Formula & Symmetry & Case & Method & Remark & Result & expt. \\
\hline
Hf2TiO6 & P4_2/mnm, no. 136 & - & DD-r2SCANH with spin-orbit coupling & - & lowest direct band-to-band transition energy minus band gap in DD-r2SCANH 0.04 eV & - \\
TlY3N2 & P6_3/mmc, no. 194 & - & r²SCAN & - & formation energy -1.4 eV per atom & - \\
BaMg3Ga & I4mm, no. 107 & - & r²SCAN & - & formation energy -0.2 eV per atom & - \\
FeIn3 & P4_2/mnm, no. 136 & - & LDA & - & formation energy 0.0 eV per atom & - \\
In4As3P & P-43m, no. 215 & fluorine in an interstitial position & r2SCAN+rVV10 & - & V(host + one F atom) − V(host) 2.5 Å³; F-induced change in net cell magnetic moment (one atom added) 0.00 μB & - \\
Rh3BSb & P6_3/mmc, no. 194 & - & r²SCAN & - & B0 200 GPa & - \\
La4Al2O & I4/mmm, no. 139 & - & r²SCAN & - & rigidity modulus 23 GPa; Young modulus 60 GPa & - \\
Ga7Si8AsO28 & P1, no. 1 & - & HSE06 & - & calculated band gap in the presence of spin-orbit coupling 4.72 eV & - \\
ZrCu2P2 & P-3m1, no. 164 & - & r²SCAN & - & B0 138 GPa & - \\
V2RuGe & Ama2, no. 40 & - & r²SCAN & the magnetic order is undecided & maximum local moment m_max 0.47 μB; μ_0M_s 0.00 T; magnitude of the spin polarisation P at the Fermi energy 0.00 %; ferromagnetic stabilization energy relative to the lowest competing magnetic order -4 meV per magnetic atom & - \\
SrLa4Sn15C & P4/mmm, no. 123 & treated as non-magnetic & r²SCAN & - & cell volume per atom 27 Å3/atom & - \\
AgZnInTe3 & C2221 & - & the study of doping limits (r2SCAN, against HSE06's band edges) & - & E_pin(p-type) − E_VBM 0.19 eV; n-type pinning energy below the CBM 0.24 eV; min(n-type doping limit below CBM, p-type doping limit above VBM) 0.19 eV & - \\
Mg3ZnSe4 & P-43m & - & r²SCAN & - & ρ 3.71 g/cm³; E_compound − E_competing phases 16 meV/atom; cohesive energy of the solid 3.39 eV per atom & - \\
chalcopyrite AgAlSe2 & - & (211)-oriented surface & r2SCAN+rVV10 & - & surface energy γ 0.7 J/m^2 & - \\
TiBe8Sn7As12P4 & P1, no. 1 & - & r2SCANh & - & formation energy -0.3 eV per atom & - \\
bcc Nb & - & - & r²SCAN & - & rigidity modulus 24 GPa; Young modulus 70 GPa & shear modulus 38.25 GPa (polycrystal, averaged literature data, extrapolated to 0 K with empirical linear temperature law), Young's modulus 105 GPa (bcc) \\
Ti3Ga2N & P4_132, no. 213 & - & PBEsol & - & rigidity modulus 108 GPa; Young modulus 268 GPa & - \\
(NH4)2TiCl6 & Fm-3m, no. 225 & - & r2SCAN+rVV10 & - & ρ 2.13 g/cm³; E_compound − E_competing phases -30 meV/atom; cohesive energy of the solid 3.49 eV per atom & - \\
Y4UPd15 & P4/mmm, no. 123 & - & r²SCAN & - & formation energy E_f of the most favorable swap defect between two different elements -0.38 eV & - \\
Ir5Ge7 & I4mm, no. 107 & - & r²SCAN & - & cell volume per atom 16 Å3/atom & - \\
Pd6PtZn2 & P4_2/mnm, no. 136 & - & r²SCAN & - & rigidity modulus 51 GPa; Young modulus 139 GPa & - \\
MgCd7Te8 & F-43m & - & r2SCAN+rVV10 & - & cell volume per atom 34 Å3/atom & - \\
hexagonal Ge2Sb2Te5 & P-3m1 & - & r2SCAN+D4 & - & net spin moment 0.0 Bohr magnetons per atom & - \\
BiCoS & P2_13, no. 198 & - & r2SCAN+rVV10 & - & formation energy -0.2 eV per atom & - \\
Ba24Sr7CaO32 & R3m, no. 160 & - & r2SCAN0 & - & net spin moment 0.0 Bohr magnetons per atom & - \\
W15NiRu48 & Fmm2, no. 42 & single nickel impurity atom & r²SCAN & with the Ni on Ru & dissolution energy of the dopant -0.12 eV; dissolution energy per dopant atom at saturation -0.03 eV; ΔV per solute atom -2.8 Å³; Eb (solute–vacancy) 0.01 eV & - \\
A15 Nb3Te & - & - & r²SCAN & - & ρ 9.22 g/cm³; E_compound − E_competing phases 29 meV/atom; cohesive energy of the solid 5.62 eV per atom; electronic DOS g(EF) 0.51 per eV per atom & - \\
TcFe12 & R-3, no. 148 & (10-10)-oriented surface & r²SCAN & - & WF 4.4 eV & - \\
Zn5Te4Se & I-4, no. 82 & (120)-oriented surface & r2SCAN+rVV10 & - & IP 5.5 eV & - \\
MgRhSn4 & I4/mcm, no. 140 & (114)-oriented surface & RPBE & - & surface energy γ 0.3 J/m^2 & - \\
TeS4O14 & P2_1/c, no. 14 & (11-2)-oriented surface & r2SCAN+rVV10 & - & surface energy γ 0.2 J/m^2 & - \\
TiTe3 & P21/m & - & r2SCAN+D4 & - & interlayer slip barrier per unit area 1.97 meV/Å²; sliding barrier ΔE_slide (larger value if there are two inequivalent gaps) 1.97 meV/Å² & - \\